With r2SCAN, we obtain for Sr₂AgSi₂ in C2/m, monoclinic an E_form of -0.45 eV atom⁻¹.
Calculations on Ca2PdGa6 in P-3m1 with r2SCAN yield an E_form of -0.51 eV atom⁻¹.
With r2SCAN, we obtain for La2Ru2Sn2N in C2/m an E_form of -0.70 eV atom⁻¹.
Calculations on Pt₅GaAs in P4/mmm, tetragonal with r2SCAN yield an E_form of -0.39 eV atom⁻¹.